Simulation summary

Al5 Co1 Pt1 (Cm, no. 8), at the lattice parameters of CoNiAl₅
functional: DFT-PBEsol
electron-phonon coupling constant λ: 0.280
electrons' mean free path at 300 K: 11.38 nm

Hf2Ru6C (Fm-3m)
functional: DFT-r2SCAN
electron-phonon coupling constant λ: 0.491
electrons' mean free path at 300 K: 6.120 nm

Al5 Ir1 Ni2 Ru2 (P4mm, no. 99), -3% uniaxial deformation along [100]
functional: DFT-r2SCAN
electron-phonon coupling constant λ: 0.267
electrons' mean free path at 300 K: 12.29 nm

Al1 Pt7 (Fm3̄m, no. 225)
functional: DFT-r2SCAN
electron-phonon coupling constant λ: 0.536
electrons' mean free path at 300 K: 4.450 nm

PtIr (Pmmn)
functional: DFT-PBEsol
electron-phonon coupling constant λ: 0.354
electrons' mean free path at 300 K: 7.308 nm

ZnAl3 (C2/m)
functional: DFT-r2SCAN
electron-phonon coupling constant λ: 0.451
electrons' mean free path at 300 K: 17.61 nm

Al1 La1 Zn1 (Imma, no. 74)
functional: DFT-r2SCAN
electron-phonon coupling constant λ: 0.595
electrons' mean free path at 300 K: 4.854 nm

antiperovskite Sc₃SnC
functional: DFT-PBEsol
electron-phonon coupling constant λ: 0.174
electrons' mean free path at 300 K: 8.686 nm

NbSiAs (P4/nmm), -3% biaxial strain in the (110) plane
functional: DFT-PBEsol
electron-phonon coupling constant λ: 0.172
electrons' mean free path at 300 K: 14.37 nm

B2 Cu1 Hf2 (Cmmm, no. 65)
functional: DFT-r2SCAN
electron-phonon coupling constant λ: 0.401
electrons' mean free path at 300 K: 7.762 nm

N1 S3 Y4 (Cmmm, no. 65)
functional: DFT-r2SCAN
electron-phonon coupling constant λ: 0.412
electrons' mean free path at 300 K: 5.905 nm

Mo1 W3 (Fm3̄m, no. 225)
functional: DFT-r2SCAN
electron-phonon coupling constant λ: 0.286
electrons' mean free path at 300 K: 15.79 nm